DFT results

With r²SCAN, we obtain for cubic MnPd2Pb [Fm-3m, cubic] (+1.2% biaxial strain in the (001) plane) a lowest zone-centre optic mode frequency (negative when imaginary) of 86.85 cm-1.
Calculations on rhombohedral ordered HgSe0.75Te0.25 [R3m, rhombohedral] (-1.2% biaxial strain in the (11-20) plane) with r²SCAN yield a cell parameter a of 4.417 Å, a lattice constant c of 43.00 Å, a calculated density of 7.905 g/cm³, an average nearest-neighbour interatomic distance of 2.683 Å, a shortest Te–neighbor distance in the first coordination shell of 2.782 Å and a distance from Te to its farthest first-shell neighbor of 2.824 Å.
Calculations on Cd2HfSnO6 [R3] with HSE06 yield a formation energy per atom of -2.02 eV/atom.
Calculations on orthorhombic HfMoZrCN2 [Cmcm, orthorhombic] with MACE-MPA-0 (machine-learned potential) yield a volume of 11.6 Å^3/atom.
With r²SCAN, we obtain for tetragonal Nd2BiO2 [I4/mmm, tetragonal] a magnetic moment of 1.24 μ_B/atom.
Calculations on tetragonal SrMg2In2 [I4/mmm, tetragonal] with r²SCAN yield a volume of 28.4 Å^3/atom.
With LDA, we obtain for BaRa3Pd2O6 [C2] (remark: doubtful: it includes the strain energy of another functional's geometry) an energy relative to the composition-weighted average of Ra2PdO3 and Ba2PdO3 in their Immm forms of 2.467 meV/atom.
With PBEsol, we obtain for cubic Mn2FeIn [F-43m, cubic] (on the lattice of Mn2FeAl) (remark: doubtful) a lowest zone-centre optic mode frequency (negative when imaginary) of 224.4 cm-1.
Calculations on rhombohedral Zn2Ni3Si [R-3m, rhombohedral] with r²SCAN yield a calculated density of 7.756 g/cm³, an average nearest-neighbour interatomic distance of 2.356 Å, a cell parameter a of 4.854 Å, a lattice constant c of 10.54 Å and an average distance from the Zn site to its 16 nearest neighbors of 2.772 Å.
Calculations on Pt2CuIn [I4/mmm] with HSE12s yield a density of states within about 0.2 eV of the Fermi energy of 0.225 states/eV per atom and an avg. Fermi velocity vF of 11.95 10⁵ m/s.
Calculations on tetragonal CaLu2SbN [P4/mmm, tetragonal] with PET-MAD-S 1.6 (machine-learned potential) yield a volume of 21.2 Å^3/atom.
Calculations on ScSi2 [Cmcm] with MACE-MPA-0 (machine-learned potential) yield a lowest zone-centre optic mode frequency (negative when imaginary) of 155.1 cm-1.
Calculations on tetragonal Li2AgSbS4 [I-42m, tetragonal] with HSE06 yield a theoretical minimum direct energy gap of 2.600 eV.
With DD-RSH-CAM, we obtain for AuTaO3 [R-3c] (on the lattice of AgTaO3) a theoretical E_gap of 2.65 eV.
With BEEF-vdW, we obtain for hexagonal CsScTe2 [P6_3/mmc, hexagonal] (remark: without LO-TO splitting) a highest optical phonon frequency at Γ of 220 cm-1.
Calculations on orthorhombic Al2B4N3P3 [C222, orthorhombic] with PBEsol yield a B0 of 186 GPa.